Computed values

Formula; Functional; TO phonon frequency at Γ [cm-1]; lab value
zinc-blende copper(I) bromide; revPBE+D3; 148; zone-centre TO phonon 128 cm⁻¹ (zincblende, k = 0)